DFT results

Within MACE-MPA-0 (machine-learned potential), ScGa2AlN4 in P-4m2 (-1% biaxial strain in the (110) plane) is found to have an energy relative to the unstrained structure of 1.470 meV atom⁻¹ and a ⟨σ_∥⟩ (tension positive) of -1.991 GPa.
Within MS2, Ga3PAs2 in P3m1, No. 156 (under uniaxial strain of +1% in the [0001] direction) is found to have an energy relative to the unstrained structure of 1.020 meV atom⁻¹ and a uniaxial normal stress (compression negative) of 1.442 GPa.
MgCd2O3 in P-3m1, No. 164 (-0.75% biaxial strain parallel to (0001)) was studied in PET-OMat-S (machine-learned potential), where its energy relative to the unstrained structure equals 1.017 meV atom⁻¹ and its ⟨σ_∥⟩ (tension positive) equals -1.774 GPa.
ordered Sb2S1.5Se0.5Te in R3m, No. 160 (+3.6% shear, axes [11-20] and [1-100]) was studied in PET-MAD-S 1.6+D3(BJ) (machine-learned potential), where its energy relative to the unstrained structure equals 3.002 meV atom⁻¹ and its shearing stress equals 0.953 GPa.
Within LDA, Mg3BN3 in P4/mmm, No. 123 (+2% biaxial strain parallel to (001)) is found to have an energy relative to the unstrained structure of 7.475 meV atom⁻¹ and a ⟨σ_∥⟩ (tension positive) of 5.388 GPa.
MgTiIrAl in F-43m, No. 216 (+1.6% biaxial strain parallel to (001)) was studied in MACE-MPA-0 (machine-learned potential), where its energy relative to the unstrained structure equals 3.352 meV atom⁻¹ and its ⟨σ_∥⟩ (tension positive) equals 2.247 GPa.
SrCuSeF in P4/nmm, No. 129 (under uniaxial strain of -1% in the [110] direction) was studied in PET-OMAD-S (machine-learned potential), where its energy relative to the unstrained structure equals 0.377 meV atom⁻¹ and its uniaxial normal stress (compression negative) equals -0.685 GPa.
ordered AlAs0.2Sb0.8 in R3m, No. 160 (+0.75% shear, axes [0001] and [11-20]) was studied in r²SCAN, where its energy relative to the unstrained structure equals 0.149 meV atom⁻¹ and its shearing stress equals 0.227 GPa.
Within PET-MAD-S 1.6 (machine-learned potential), SnGe3Si6 in Imm2 (+3% biaxial strain in the (100) plane, other dimensions held) is found to have an energy relative to the unstrained structure of 21.74 meV atom⁻¹ and a ⟨σ_∥⟩ (tension positive) of 4.884 GPa.
GaS in R-3m (+1.12% shear strain between [1-100] and [0001]) was studied in LDA, where its energy relative to the unstrained structure equals 0.092 meV atom⁻¹ and its shearing stress equals 0.131 GPa.
Li3YSc2S3Te3 in P31m, No. 157 (+0.8% biaxial strain parallel to (10-10)) was studied in r²SCAN, where its energy relative to the unstrained structure equals 0.842 meV atom⁻¹ and its ⟨σ_∥⟩ (tension positive) equals 0.675 GPa.
Within r²SCAN, B4 MgSe (-0.75% biaxial strain parallel to (11-20)) is found to have an energy relative to the unstrained structure of 0.651 meV atom⁻¹ and a ⟨σ_∥⟩ (tension positive) of -0.523 GPa.
Co2B in I4/mcm, No. 140 (-0.8% biaxial strain parallel to (001)) was studied in MACE-MPA-0 (machine-learned potential), where its energy relative to the unstrained structure equals 1.594 meV atom⁻¹ and its ⟨σ_∥⟩ (tension positive) equals -3.778 GPa.
BSe in R-3m (+0.8% biaxial strain in the (0001) plane) was studied in LDA, where its energy relative to the unstrained structure equals 1.711 meV atom⁻¹ and its ⟨σ_∥⟩ (tension positive) equals 2.286 GPa.
LiNbO3-type MgTiO3 in R3c (-0.5% uniaxial strain along [0001]) was studied in SCAN, where its energy relative to the unstrained structure equals 0.218 meV atom⁻¹ and its uniaxial normal stress (compression negative) equals -1.280 GPa.
Zn2SSe in P3m1 (+1% biaxial strain in the (0001) plane, other dimensions held) was studied in Stillinger-Weber (force field), where its energy relative to the unstrained structure equals 2.430 meV atom⁻¹ and its ⟨σ_∥⟩ (tension positive) equals 1.752 GPa.
alpha-Zn2V2O7 in C2/c, No. 15 (+2.25% shear, axes [010] and [100]) was studied in r²SCAN, where its energy relative to the unstrained structure equals 0.523 meV atom⁻¹ and its shearing stress equals 0.566 GPa.
Within rVV10, ZrSnPtS6 in P3m1 (+0.75% shear strain between [1-100] and [0001]) is found to have an energy relative to the unstrained structure of 0.046 meV atom⁻¹ and a shearing stress of 0.087 GPa.
stannite Cu2ZnGeSe4 in I-42m, No. 121 (under uniaxial strain of -3.6% in the [100] direction) was studied in LDA, where its energy relative to the unstrained structure equals 4.393 meV atom⁻¹ and its uniaxial normal stress (compression negative) equals -1.800 GPa.
Within PET-OMat-S (machine-learned potential), GeSi3 in P2/m (-1.5% biaxial strain in the (010) plane, other dimensions held) is found to have an energy relative to the unstrained structure of 5.950 meV atom⁻¹ and a ⟨σ_∥⟩ (tension positive) of -3.126 GPa.
Within PBEsol, Ca6Se3O2 in C2/m, No. 12 (-0.5% biaxial strain parallel to (001)) is found to have an energy relative to the unstrained structure of 0.412 meV atom⁻¹ and a ⟨σ_∥⟩ (tension positive) of -0.578 GPa.
Within SevenNet-l3i5 (machine-learned potential), TaCo2B2 in I4/mmm, No. 139 (-1.5% biaxial strain parallel to (110)) is found to have an energy relative to the unstrained structure of 7.140 meV atom⁻¹ and a ⟨σ_∥⟩ (tension positive) of -7.938 GPa.
Within PBEsol, ordered Cd0.6Zn0.4S0.2Te0.8 in Cm, No. 8 (under biaxial strain of -3.6% in the (010) plane, other dimensions fixed) is found to have an energy relative to the unstrained structure of 28.45 meV atom⁻¹ and a ⟨σ_∥⟩ (tension positive) of -4.618 GPa.
rock-salt VC (+1.12% shear, axes [110] and [001]) was studied in PET-OMat-S (machine-learned potential), where its energy relative to the unstrained structure equals 0.673 meV atom⁻¹ and its shearing stress equals 2.182 GPa.
Within LDA, InSb (under uniaxial strain of +1% in the [110] direction) is found to have an energy relative to the unstrained structure of 0.557 meV atom⁻¹ and a uniaxial normal stress (compression negative) of 0.571 GPa.
Within rigid-ion Morse (force field), Li2O in Fm-3m (+1.5% uniaxial strain along [001]) is found to have an energy relative to the unstrained structure of 0.637 meV atom⁻¹ and a uniaxial normal stress (compression negative) of 1.679 GPa.
Within PET-OMAD-S (machine-learned potential), AgAlO2 in P63/mmc, No. 194 (+2% biaxial strain parallel to (0001)) is found to have an energy relative to the unstrained structure of 9.336 meV atom⁻¹ and a ⟨σ_∥⟩ (tension positive) of 6.528 GPa.
Within rev-vdW-DF2, TeS2 in C2, No. 5 (under biaxial strain of +3.6% in the (100) plane, other dimensions fixed) (remark: doubtful: it relaxed to a cell whose proportions differ from the given one's by over 8%) is found to have an energy relative to the unstrained structure of 14.63 meV atom⁻¹ and a ⟨σ_∥⟩ (tension positive) of 2.365 GPa.
β-Si3N4 in P63/m, No. 176 (under uniaxial strain of -1% in the [0001] direction) was studied in PBEsol, where its energy relative to the unstrained structure equals 1.628 meV atom⁻¹ and its uniaxial normal stress (compression negative) equals -5.015 GPa.
Within r²SCAN, B3 MgTe (uniaxial [001] strain of -3.6%, laterally clamped) is found to have an energy relative to the unstrained structure of 6.409 meV atom⁻¹ and a uniaxial normal stress (compression negative) of -1.755 GPa.
ScCuSi in P63/mmc (+1.6% biaxial strain in the (0001) plane) was studied in PET-MAD-S 1.6 (machine-learned potential), where its energy relative to the unstrained structure equals 5.312 meV atom⁻¹ and its ⟨σ_∥⟩ (tension positive) equals 3.342 GPa.
Within PBEsol, Ba2LaTaO6 in C2/m, No. 12 (-1% biaxial strain parallel to (001)) is found to have an energy relative to the unstrained structure of 1.722 meV atom⁻¹ and a ⟨σ_∥⟩ (tension positive) of -1.753 GPa.